Simulation summary

cubic dilithium sulfide; DFT-PBE; calculated direct band gap: 4.383 eV